First-principles data

HSE06 run on Mn3SnO8 (space group R-3m) finished: calculated energy gap = 3.58 eV
HSE06 run on Ni3Sn2V(PO4)6 (space group R3) finished: calculated energy gap = 2.58 eV
HSE06 run on PdPtF6 (space group P2_1/c) finished: calculated energy gap = 3.07 eV
r²SCAN run on LaAcAg2Ge2 (space group P-3m1) finished: calculated energy gap = 0.00 eV